compound, space group, case, functional, N↑ − N↓ summed over all C atoms [electrons], N↑ − N↓ summed over all Sc atoms [electrons], N↑ − N↓ summed over all Si atoms [electrons], N↑ − N↓ summed over all Ti atoms [electrons]
4H-SiC, P63mc, "Sc on Si's site next to Ti on Si's site, 4H polytype, charge 0, spin 1/2, on the quasi-cubic site of Si and the quasi-cubic site of Si, about C1 symmetry", HSE06, 0.87, 0.10, 0.03, 0.00